First-principles data

r²SCAN+rVV10//rev-vdW-DF2 run on I adatom on Ru(0001) precovered with 9.8 O atoms per nm², 1.02 nm² cell (remark: the same calculation in rev-vdW-DF2 missed its lab check on clean surfaces) finished: E_ads (negative if bound) = -3.20 eV, ΔE_ads relative to the clean surface (positive = weaker adsorption) = 0.70 eV